DFT results

Within EV93, a neutral V interstitial in Hf3Zr3VBi2 in P31m (27-atom cell) (remark: doubtful: the average over energy may be far from the value at the Fermi level itself, and can even change the other way) is found to have a DOS near EF (about ±0.4 eV) of 0.847 states/eV per atom.